HSE06 ΔSCF on r2SCAN+rVV10 geometries gives an O atom (in C6H17HfN2O; bonded to H and Hf, and to Hf of the surface) of the adsorbed product of the step O-Hf(NEtMe)3* + H2O → O-Hf(NEtMe)2(OH)* + HNEtMe (earlier: Hf(NEtMe)4 binds at O-H and loses NEtMe as HNEtMe) on hydroxylated monoclinic HfO2(001) surface (7.6 bridging OH/nm²) (surface concentration Γ = 0.95 nm⁻²) (remark: not checked against measurements; the product may have lower forms) a core-level O 1s binding-energy shift (relative to O bonded to 2 H in gaseous H2O) of -2.97 eV. HSE06 ΔSCF on r2SCAN geometries gives an O atom (neighbours Zn at 1.98 Å (which has 5 O), Zn at 2.06 Å (4 O), In at 2.13 Å (5 O), In at 2.17 Å (6 O)) in In-Ga-Zn oxide (amorphous, 5:1:3 metal atomic ratio) (melt-quench model no. 1, without defects) (remark: not checked against measurements; a learned potential made the glass) a core-level O 1s binding-energy shift (relative to its element's mean in the defect-free film) of 0.43 eV. PBEsol ΔSCF on HSE06 geometries predicts that an O atom (bonded to 1 Al at 1.80 Å and 2 Hf at 2.01 to 2.27 Å; 4.9 Å from the defect's centre; 1.6 Å into the amorphous HfO2 from the interface) at an O vacancy (charge 0; 1.0 Å into the amorphous Al2O3 from the interface) in a stack of amorphous HfO2 film on amorphous Al2O3 (remark: atoms' shifts narrowly missed their lab check; one small model of the interface) has a core-level O 1s binding-energy shift (relative to the same atom without the defect) of -0.06 eV, an initial-state part of the O 1s shift (relative to the same atom without the defect) of -0.05 eV and a final-state (screening) part of the O 1s shift (relative to the same atom without the defect) of -0.01 eV. r2SCAN ΔSCF on r2SCAN+rVV10 geometries predicts that an O atom (in C4MoO4; bonded to C and Mo) of reacted Mo(CO)6 (split into C4MoO4 (on Rh) and 2 × CO (on Rh)) on bare Rh(111) (coverage 1.01 per nm²) (remark: not checked against measurements; other products may be lower) has a core-level O 1s binding-energy shift (relative to O bonded to C in gaseous hexacarbonylmolybdenum, after adding the adsorbate-free surface's work function) of -3.83 eV, an initial-state part of the O 1s shift (relative to O bonded to C in gaseous hexacarbonylmolybdenum, after adding the adsorbate-free surface's work function) of -0.95 eV and a final-state (screening) part of the O 1s shift (relative to O bonded to C in gaseous hexacarbonylmolybdenum, after adding the adsorbate-free surface's work function) of -2.88 eV.